First-principles data

## tetragonal intermetallic Pd4Zn2GaSn (P4/mmm), neutral tin antisite on the palladium site, 32-atom host supercell
HSE06 results
D(E) averaged from about 0.4 eV below to about 0.4 eV above E_F: 0.265 states/eV per atom

## tetragonal cadmium mercury telluride Cd2Hg5Te7 (I-4m2), neutral mercury monovacancy (site 3 of 3), 28-atom host supercell
LDA results
theoretical E_LUMO − E_HOMO: 0.000 eV

## tetragonal intermetallic HfTiCu(110) surface (I4mm), film thickness 6.4 Å
PBEsol results
electron work function: 3.97 eV

## rhombohedral nickel indium tin selenide Ni3InSnSe2 (R-3m), neutral tin antisite on the indium site, 28-atom host supercell
r²SCAN+SOC results
D(E) averaged from about 0.4 eV below to about 0.4 eV above E_F: 0.505 states/eV per atom

## A15 SnV3 (Pm-3n)
OFR2 results
D(E) averaged from about 0.4 eV below to about 0.4 eV above E_F: 1.331 states/eV per atom

## monoclinic titanium tantalum oxide TiTaO4(010) surface (P2/c), film thickness 5.6 Å
r²SCAN results
ionization potential (IP): 4.31 eV

## AlSb (F-43m), Ge substituting for Al, 1 in 27
mBEEF results
remark: doubtful
total magnetic moment per cell: 0.250 μ_B
maximum local spin moment: 0.032 μ_B

## monoclinic intermetallic Ni8CuAu2 (C2/m)
PBEsol results
cell volume per atom: 11.7 Å3/atom

## RuCo2Ni2 (C2/m), (001) surface, 10.6 Å film
r²SCAN results
D(E) averaged from about 0.2 eV below to about 0.2 eV above E_F: 1.015 states/eV per atom
spin polarization ratio near the Fermi energy: -43.49 %
maximum local spin moment: 2.125 μ_B

## Mg3Ir2RhIn3 (P-62m)
r²SCAN results
formation energy: -0.36 eV/atom

## hexagonal palladium sulfide PdS(11-20) surface (P63/mmc), film thickness 9.0 Å
LDA results
electron work function: 5.33 eV

## monoclinic intermetallic Ca2Pt2GaSn3(010) surface (Cm), film thickness 10.9 Å
PBEsol results
D(E) averaged from about 0.2 eV below to about 0.2 eV above E_F: 0.369 states/eV per atom

## rhombohedral ordered Cd0.25Zn0.75Se0.5Te0.5(11-20) surface (R3m), film thickness 4.2 Å
r²SCAN+D4 results
theoretical minimum direct band gap: 2.655 eV

## tetragonal barium bismuth telluride Ba8Bi5Te (I-4), neutral carbon interstitial, 28-atom host supercell
r²SCAN results
remark: doubtful: the average over energy may be far from the value at the Fermi level itself, and can even change the other way
D(E) averaged from about 0.4 eV below to about 0.4 eV above E_F: 0.369 states/eV per atom

## orthorhombic intermetallic Ti3W(001) surface (Cmcm), film thickness 6.6 Å
vdW-DF-cx results
remark: doubtful: it includes the strain energy of another functional's geometry
surface energy: 2.36 J/m2

## monoclinic intermetallic Ca3Pd2Au7(100) surface (C2/m), film thickness 4.5 Å
r²SCAN results
remark: doubtful
D(E) averaged from about 0.2 eV below to about 0.2 eV above E_F: 0.419 states/eV per atom